When H2PbFe2As2O10 [C2/m] (ferromagnetic configuration) is calculated with HSEsol, the net moment is 0.6 μB/atom.

When G-phase Ti6Ni7Al16 is calculated with PBE, the net moment is 0.0 μB/atom.

We ran PBE on NaCrWS4 [P2/m] and found that its net moment is 0.2 μB/atom.

When Co2TiWO8 [Amm2] (with the lattice vectors of Co2ZrWO8) is calculated with r2SCAN+rVV10, the net moment is 0.7 μB/atom.

When ZrVF6 [I4/mmm] is calculated with PBE, the net moment is 0.0 μB/atom.

We ran PBE on Fe13Si3 [Pm-3m] and found that its net moment is 1.4 μB/atom.

We ran PBE on FeGa2Te4 [P-42m] (biaxially strained by -1% in the (001) plane) and found that its net moment is 0.0 μB/atom.

When ordered FeNi2Ge0.5Si0.5 [P4/mmm] (biaxially strained by +2% in the (001) plane) is calculated with PBE, the net moment is 0.7 μB/atom.

When Heusler MnCo2Si (with the lattice vectors of MnCo2Ge) is calculated with PBE, the net moment is 1.2 μB/atom. In experiments on unstrained MnCo2Si (L2_1 Heusler, Fm-3m), the saturation moment per atom is 1.23 μB.

We ran LDA on CdFeF4 [P4/mmm] and found that its net moment is 0.0 μB/atom.

We ran optB88-vdW+U on WV3O8 [Cmmm] and found that its net moment is 0.4 μB/atom.

We ran r2SCAN+rVV10 on NiWO4 [P2/c] (+3% uniaxial strain along [100]) (remark: not the ground state) and found that its net moment is 0.3 μB/atom.

We ran PBEsol on Heusler VCo2Si and found that its net moment is 0.7 μB/atom.

We ran RPBE on VOTe [Pmn21] (with the lattice vectors of VOSe) and found that its net moment is 0.6 μB/atom.

We ran PBE on FeB [Pnma] (+1% uniaxial strain along [001]) and found that its net moment is 0.6 μB/atom. In experiments on unstrained FeB (FeB type, Pnma), the saturation moment per atom is 0.56 μB (bulk magnetic measurements).

When FeTaP2Cl2 [P-6m2] is calculated with PBE, the net moment is 0.1 μB/atom.